low-density non-crystalline InGaZnO4 (mass density 4.75 g/cm³), O atom (neighbours Ga at 1.82 Å (which has 4 O), Ga at 1.83 Å (4 O); 3.11 Å from the defect) at an O vacancy (charge 0; the missing O was bonded to 2 In, 1 Ga and 1 Zn; nearest metals Ga at 2.0 Å, Zn at 2.5 Å, In at 2.6 Å, In at 2.9 Å and Zn at 3.3 Å) | HSE06 on r2SCAN geometries (remark: such values missed their lab check; a learned potential made the glass) | quadrupole coupling C_Q of ¹⁷O -5.91 MHz | field-gradient asymmetry η 0.55